hexagonal NbMn$_4$Rh$_3$ (#187) by r²SCAN → magnetization M 0.9 μB per atom
monoclinic Ru$_2$VO$_6$ (#14) by r²SCAN+U (remark: the magnetic order is undecided) → magnetization M 0.1 μB per atom